Calculated properties

compound; symmetry; functional; result
Si3H12AlN; R3m; G0W0+BSE; "EB of the lowest-lying direct exciton 1.035 eV; spectral position of the lowest-energy bright exciton 6.502 eV; RI at 589 nm (incl. excitons) 1.736"
XeF3; P2_1/c; HSE06+BSE; "EB of the lowest-lying direct exciton 3.806 eV; spectral position of the lowest-energy bright exciton 3.700 eV"
VSn2Al3Ca3O14; P321; HSE06+BSE; "EB of the lowest-lying direct exciton 1.349 eV; spectral position of the lowest-energy bright exciton 1.879 eV"
Sr2HFBr2; P-4m2; HSE06+BSE; "EB of the lowest-lying direct exciton 0.590 eV; spectral position of the lowest-energy bright exciton 4.645 eV; RI at 589 nm (incl. excitons) 1.986"